First-principles data

compound & space group & method & remark & energy of mixing from ReW2O9 and ReMo2O9 in the P-3m1 structure [meV/atom] \\
\hline
rhenium molybdenum tungsten oxide (ReMoWO$_{9}$) & P3m1 & MACE-MPA-0 (machine-learned potential) & doubtful: the cell and its end members may not have kept one structure & -4.255 \\